DFT results

| Compound | System | Functional | Remark | Result |
|---|---|---|---|---|
| sellaite (MgF$_2$) | Mo$_{\mathrm{Mg}}$ | r2SCAN with HSE06 band edges | a further charge may be stable; the carriers may be the host's own; a charge may not be stable | highest stable charge q 3 e |
| alpha-quartz SiO$_2$ | Y$_{\mathrm{Si}}$, spin magnetic moments of 2 and 1 μB in charge states +1 and 0, respectively | HISS | it has rearranged away from the named sites; the same atoms are lower as another defect; such barriers missed their lab check, and real ones can be far lower | classical hole trapping barrier from configuration-coordinate potential energy curves, defect charge 0 before capture 0.00 eV; Marcus activation energy for hole capture by the defect in charge state 0 0.00 eV |
| Al(Me-amd)(CH3) adsorbed on Ru(10-15) | Me-amd: N,N'-dimethylacetamidinate | r2SCAN+rVV10//rev-vdW-DF2 | the same calculation in rev-vdW-DF2 missed its lab check; some starts fell apart, so it may be short-lived | formation energy (reference phases: Al(s), CH$_4$(g), NH$_3$(g), H$_2$(g)) 0.84 eV |
| wurtzite CdS | As$_{\mathrm{S}}$ | DD-RSH-CAM | - | nearest-neighbour As–Cd distance, charge state 0 2.59 angstrom; displacement of As from the lattice site in charge state 0 0.08 angstrom |